Calculated properties

* C_O defect near the interface between amorphous HfO2 and the amorphous InGaZnO4 beneath it, 1.0 Å into the amorphous InGaZnO4 from interface 2: DFT (r2SCAN) (remark: one site in one model; a metastable level in HSE06; the glass itself may hold the carrier; includes a wider rearrangement of the stack; the same calculation in HSE06 missed its lab check) Fermi level above the amorphous InGaZnO4 VBM at which charge states +5 and +4 have equal formation energy 1.18 eV
* N_O-H complex near the a-Al2O3/a-InGaZnO4 interface, 2.7 Å into the amorphous Al2O3 from interface 1: hybrid DFT (HSE06) (remark: one site in one model; a metastable level; the passivant doesn't stay bonded at the defect; includes a wider rearrangement of the stack; an unsure charge correction; its depth differs with its charge; this method missed its lab check) Fermi level above the amorphous InGaZnO4 VBM at which charge states +5 and +4 have equal formation energy 2.55 eV, Fermi level above the amorphous InGaZnO4 VBM at which charge states +4 and +3 have equal formation energy 1.97 eV